Q: What does r2SCAN+rVV10 give for a surface Hf atom (bonded to 4 F and 4 O; 2.3 Å below the adsorbate-free surface's top heavy atom) beside intact adsorbed AlMe2Cl on fluorinated monoclinic HfO₂(-111) with a surface F density of 18.3 × 10¹⁴ cm⁻² (at a coverage of 0.76/nm²) (remark: the surface is metastable, as it has a lower form; a bond of the surface opens)?
A: The d_min(Hf–F) is 2.03 Å, the maximum Hf–F bond length is 2.22 Å, the d_min(Hf–O) is 2.07 Å and the maximum Hf–O bond length is 2.30 Å.